Calculated properties

Q: What does PBEsol ΔSCF on r²SCAN+rVV10 geometries give for a surface Mo atom (bonded to H and 10 Mo, and to N of the adsorbate; 0.1 Å above the adsorbate-free surface's top heavy atom) beside the adsorbed product of the step N2H4 → NHNH2* + H* (N2H4 dissociates at a bond to H) on clean Mo(110) (coverage 0.89 per nm²) (remark: the product may have lower forms)?
A: The core-level Mo 3d5/2 binding energy (from the Fermi level, calibrated to one measured line) is 227.85 eV and the core-level Mo 3d5/2 binding-energy shift (relative to the substrate's own line) is -0.04 eV.

Q: What does PBEsol ΔSCF on r²SCAN+rVV10 geometries give for a Mo atom (bonded to 5 Cl, and to 3 Ru of the surface) of intact adsorbed MoCl5 on clean Ru(0001) (coverage 0.99 per nm²) (remark: its lab check passed, but had no case like this; its calibration, in a metal, may not carry over; about the mean of a spin-split line; less sure for a transition metal in a compound)?
A: The core-level Mo 3d5/2 binding energy (from the Fermi level, calibrated to one measured line) is 228.33 eV.

Q: What does PBEsol ΔSCF on r²SCAN+rVV10 geometries give for a Mo atom (in C4H13MoN2; bonded to H and 2 N, and to O of the surface) of the adsorbed product of the step O-Mo(NMe2)3* → O-MoH(NMe2)2* + MeN=CH2 (earlier: Mo(NMe2)4 binds at O-H and loses NMe2 as HNMe2) on α-cristobalite SiO2(101) surface with 4.9 single silanol groups per nm² (coverage 0.61 per nm²) (remark: its lab check passed, but had no case like this; not fully relaxed in its magnetic state; its calibration, in a metal, may not carry over; the product may have lower forms; less sure for a transition metal in a compound)?
A: The core-level Mo 3d5/2 binding energy (from the vacuum level of the adsorbate-free surface, calibrated to one measured line) is 234.71 eV.

Q: What does PBEsol ΔSCF on r²SCAN geometries give for a Mo atom (bonded to 1 O at 2.01 Å and 10 Mo at 2.62 to 3.25 Å; in the electrode's outer plane) in a stack of a-Al2O3 between two Mo(110) contacts (6.2 extra O/nm²) (remark: atoms' shifts narrowly missed their lab check; one small model of the interface; the stack has a lower, rebuilt form)?
A: The core-level Mo 3d5/2 binding energy (from the Fermi level, calibrated to one measured line) is 228.21 eV, the core-level Mo 3d binding-energy shift (relative to the mean line inside the electrode) is 0.09 eV, the initial-state part of the Mo 3d shift (relative to the mean line inside the electrode) is 0.14 eV and the final-state (screening) part of the Mo 3d shift (relative to the mean line inside the electrode) is -0.05 eV.

Q: What does RPBE ΔSCF on r²SCAN+rVV10 geometries give for a Mo atom (in C5MoO5; bonded to 5 C, and to 2 Cu of the surface) of the adsorbed product of the step Mo(CO)6 → Mo(CO)5* + CO* on bare Cu(111) (coverage 1.14 per nm²) (remark: its lab check passed, but had no case like this; its calibration, in a metal, may not carry over; the product may have lower forms; less sure for a transition metal in a compound)?
A: The core-level Mo 3d5/2 binding energy (from the Fermi level, calibrated to one measured line) is 227.97 eV.

Q: What does RPBE ΔSCF on r²SCAN+rVV10 geometries give for a Mo atom (in Cl4Mo; bonded to 4 Cl, and to Si of the surface) of reacted MoCl5 (split into Cl4Mo (on Ni and Si) and Cl (on Si)) on bare NiSi(010), in the setting Pnma, whose b is the shortest axis (coverage 0.89 per nm²) (remark: its lab check passed, but had no case like this; the thin slab distorts; the surface is metastable, as it has a lower form; its calibration, in a metal, may not carry over; other products may be lower; about the mean of a spin-split line; less sure for a transition metal in a compound)?
A: The core-level Mo 3d5/2 binding energy (from the Fermi level, calibrated to one measured line) is 227.89 eV.

Task: estimate the LAK ΔSCF on r²SCAN geometries result for a Mo atom (bonded to 2 O at 2.16 to 2.47 Å and 9 Mo at 2.60 to 3.17 Å; in the electrode's outer plane) in a stack of sandwich of m-phase HfO2(010) between molybdenum (110) slabs (oxygen content raised by 5.6 atoms per nm²) (remark: atoms' shifts narrowly missed their lab check; one small model of the interface).
Answer: core-level Mo 3d5/2 binding energy (from the Fermi level, calibrated to one measured line) 228.12 eV and core-level Mo 3d binding-energy shift (relative to the mean line inside the electrode) -0.07 eV

Task: estimate the r²SCAN ΔSCF on r²SCAN+rVV10 geometries result for a Mo atom (bonded to 2 O and 2 Cl, and to Co of the surface) of intact adsorbed MoO2Cl2 on clean Co(0001) (coverage 1.19 per nm²) (remark: its lab check passed, but had no case like this; partly dissociated, with a bond stretched by over 18%; its calibration, in a metal, may not carry over; at best metastable, as a reacted form is lower; about the mean of a spin-split line; less sure for a transition metal in a compound).
Answer: core-level Mo 3d5/2 binding energy (from the Fermi level, calibrated to one measured line) 229.27 eV

Task: estimate the PBEsol ΔSCF on r²SCAN+rVV10 geometries result for a Mo atom (in F4Mo; bonded to 4 F, and to W of the surface) of reacted MoF6 (split into F4Mo (on W) and 2 × F (on W)) on clean W(110) (coverage 0.88 per nm²) (remark: its lab check passed, but had no case like this; its calibration, in a metal, may not carry over; other products may be lower; less sure for a transition metal in a compound).
Answer: core-level Mo 3d5/2 binding energy (from the Fermi level, calibrated to one measured line) 228.82 eV